First-principles data

stannite Cu2ZnGeS4 (space group I-42m), Cd substituting for Ge, 1 in 4; GGA-PBEsol; substitutional energy 0.7 eV
Ag8GaMg8Zn15 (space group I-4m2, tetragonal); GGA-PBEsol; DOS within ~0.4 eV of EF 0.274 states/eV per atom
CdMgSe3Zn (space group Cm, monoclinic), substitutional copper on the zinc site, 1/6 substitution; r²SCAN+rVV10; net spin magnetisation per cell 1 μ_B; highest spin moment of any atom 0.387 μ_B
Bi2Br2Ca2Se3Te (space group Cm, monoclinic); PET-OMat-S+D3(BJ) (machine-learned potential); mean atomic volume 31 A^3/atom
Al3CuGa2Y3 (space group P31m, trigonal), neutral aluminum vacancy, supercell size: 27 atoms; r²SCAN; DOS within ~0.4 eV of EF 0.356 states/eV per atom
BiNbO4 (space group P-1, triclinic), substitutional indium on the bismuth site (7-fold site), 1/4 substitution; HSE; length of lattice vector a 5.439 angstrom; cell length b 7.604 angstrom; c-axis lattice parameter 7.829 angstrom; doped-site bond distance d_avg, averaged over the 7 nearest neighbours 2.364 angstrom; relative change in mean atomic volume -4.085 %
ZnSiO3 (space group Ibam), Sn substituting for Si, 25% Sn; M06-SX; calculated largest gap near EF 4.870 eV; calculated ε(lowest unoccupied) − ε(highest occupied) 4.870 eV
C5NbTa4, (001) surface slab, t ≈ 9 Å, outermost Ta atoms replaced with Ti; HISS; calculated band gap 0.0 eV
AgIn3As2S2 (space group P-4m2), neutral In vacancy (next to 4 As), 32-atom cell, from the pure elements; PET-OMat-S (machine-learned potential); formation energy 3.0 eV
Cd3Hg4STe6 (space group Cm, monoclinic); PET-MAD-S 1.6 (machine-learned potential); Voigt–Reuss–Hill shear modulus 12.99 GPa; isotropic Young's modulus in the Voigt–Reuss–Hill (VRH) scheme 35.20 GPa; Poisson's ratio (Voigt–Reuss–Hill average) 0.355; polycrystalline longitudinal sound velocity 2.915 km/s; transverse acoustic velocity vT in polycrystalline form 1.383 km/s; Debye temperature from elastic constants 143.2 K
As4Sc5Se (space group Immm, orthorhombic), neutral scandium vacancy (site 2 of 3), supercell size: 30 atoms; vdW-DF3-opt1; DOS within ~0.4 eV of EF 0.190 states/eV per atom
NTi5 (space group C2/c, monoclinic); r²SCAN; mean atomic volume 15 A^3/atom